formula & symmetry & system & theory & remark & result \\
\hline
cubic W (wolfram) & Pm$\bar{3}$n, cubic & Ru interstitial defect & PBEsol on r²SCAN geometries & not checked against measurements & E$_{sol}$(Ru) vs. bulk Ru 6.79 eV \\
cubic Nb (columbium) & Im$\bar{3}$m, cubic & H interstitial defect, energetically preferred site, H with 4 neighboring Nb, referenced to H$_2$ gas & PBEsol on rescaled r²SCAN geometries & - & solution energy E$_{sol}$ excluding zero-point energy -0.53 eV; energy of solution corrected for zero-point vibrations using r2SCAN frequencies -0.43 eV \\
fluorosilicate glass (SiOF) with 7% F (modelled as Si36F8O68) & - & one Ne atom, at one cell's lowest site, centred 2.93 Å from the nearest atom of the undisturbed glass, closest contact Ne to O 2.94 Å & r²SCAN+rVV10 & not checked against measurements; the glass is a bond-switching model & gas insertion energy E$_{ins}$ (w.r.t. the free gas, negative for binding) -0.16 eV; ZPE correction to E$_{sol}$ 0.01 eV \\
cubic TiN (titanium(III) nitride) & Fm$\bar{3}$m, cubic & substitutional Cu on the Ti site & PBEsol on r²SCAN geometries & not checked against measurements & solution energy of Cu relative to bulk Cu and bulk Ti 4.89 eV \\